an orthorhombic ordered CdS₀.₆Se₀.₂Te₀.₂(010) slab (space group Imm2, no. 44) (6.4 Å film) was studied in DFT-r2SCAN, where its valence band maximum below the vacuum level equals 5.4 eV.